Computed values

Formula & Space group & Theory & Energy separation ΔE to the next valence band [eV] \\
\hline
monoclinic strontium aluminum nitride Sr$_3$AlN$_3$ & P2$_1$/c & r2SCAN & 0.00 \\
monoclinic Sn$_2$SiS$_4$ & P2$_1$/c & r2SCAN+rVV10 & 0.03 \\
rhombohedral lithium tin oxide Li$_4$Sn$_3$O$_8$ & R$\bar{3}$m & r2SCAN & 0.00 \\
orthorhombic LiY(CN$_2$)$_2$ & Pbcn & r2SCAN & 0.00 \\
SnSi7N10 & Pc & r2SCAN & 0.17 \\
C22H17As & P21 & r2SCAN+rVV10 & 0.00 \\
K3AgS2 & R-3c & r2SCAN+rVV10 & 0.00 \\
trigonal ZnSiTeO$_6$ & P$\bar{3}$1c & r2SCAN & 0.00 \\